{"compound": "OH-terminated amorphous HfO2 (6.7 OH nm⁻²)", "system": "reaction C5H7O2* + H2O → Hacac + OH* at a full inhibitor layer of acetylacetone (enol) (bound by Hacac + OH* → C5H7O2* + H2O; 3.3 per nm²), 1.19 nm² cell, gas at 10 Pa", "method": "transition-state theory on ωB97M-V//r2SCAN+rVV10", "remark": "r2SCAN+rVV10 missed its lab check on layers' densities and losses; a lower path may exist; one patch of a glass that a learned potential made; the saddle may be that of another motion", "Arrhenius activation energy of the reaction from the adsorbed state at 250 °C [eV]": 1.98, "decadic logarithm of the rate coefficient in s⁻¹ for reaction out of the adsorbed state at 250 °C": -6.5, "log10 of the back-reaction rate constant in s⁻¹ at 250 °C": 12.5, "log10 of the reaction probability at 250 °C": -14.9}
{"compound": "OH-terminated amorphous SiO2 (4.1 OH nm⁻²)", "system": "reaction [C6H6O3P]* + Ru(tmm)(CO)3 → [C6H6O3P]Ru(tmm)(CO)2* + CO (Ru(tmm)(CO)3 = tricarbonyl(trimethylenemethane)ruthenium) at a full inhibitor layer of phenylphosphonic acid (bound by PhPO3H2 + OH* → PC6H6O3* + H2O; 3.4 per nm²), 1.45 nm² cell, gas at 10 Pa", "method": "transition-state theory on ωB97M-V//r2SCAN+rVV10", "remark": "not checked against measurements; an unconfirmed saddle; one patch of a glass that a learned potential made; the slab has a lower form; with estimated vibrations", "Arrhenius activation energy of the reaction from the adsorbed state at 250 °C [eV]": 1.58, "decadic logarithm of the rate coefficient in s⁻¹ for reaction out of the adsorbed state at 250 °C": -3.3, "log10 of the back-reaction rate constant in s⁻¹ at 250 °C": 8.2, "log10 of the reaction probability at 250 °C": -15.6}